Calculated properties

- FeRh6Pt [#123], gold-on-iron substitution (AuFe), 1 in every 4 substituted: PBEsol a 5.361 angstrom, c-axis lattice parameter 3.795 angstrom, average bond length at the dopant site (12 nearest neighbors) 2.724 angstrom, ΔV/V (per-atom volumes) 1.180 %